crystal  symmetry  case  method  remark  result
Y2GeS  R-3m  -  HSE06  -  V/N 24 Å³ per atom
KLaRbS2Te2Y  P2/m, #10  -  r2SCAN  -  Te–neighbour distance averaged over the 6 closest atoms 3.257 Å; S–neighbour distance averaged over the 6 closest atoms 3.296 Å
GeHfN2O  Cm, #8  -  LDA  -  calculated direct band gap 2.161 eV
BrLiSZn  P3m1, #156  -  MS2  -  calculated energy band gap 2.9 eV
S6Sn2V  R-3, #148  at the lattice parameters of ZrSn2S6  r²SCAN+rVV10  -  density of states within about 0.2 eV of the Fermi energy 0.383 states/eV per atom
CuLaP2  I-4m2, #119  -  PBEsol  -  ρ 5.886 g/cm^3; mean nearest-neighbour distance 2.457 Å; a-axis lattice constant 4.045 Å; unit cell dimension c 9.116 Å; average distance from the La site to its 12 nearest neighbors 3.062 Å
PtRb2Se2  Immm, #71  biaxially strained by +2.4% in the (100) plane  r2SCAN  without LO-TO splitting  highest Γ-point phonon frequency 210 cm^-1
MgSe3Ti  R-3, #148  -  r2SCAN  -  V/N 22 Å³ per atom